| Compound | Symmetry | Case | Theory | Average lattice thermal conductivity κ_L at 300 K without isotope scattering (Boltzmann transport equation, r2SCAN) [W/m·K] | Four-phonon contribution to the total scattering rate of heat-carrying phonons at 300 K (BTE, r2SCAN) [%] | Phonon mean free path at 50% cumulative lattice thermal conductivity at 300 K (BTE, r2SCAN) [nm] |
|---|---|---|---|---|---|---|
| monoclinic Sr3Nb4O8Te | P21/m | temperature: 300 | r2SCAN | 8.31 | 5.3 | 20.3 |
| Cs2RbTlCu4Ge4Se12 | P4cc | temperature: 300 | r2SCAN | 0.36 | 23.6 | 2.3 |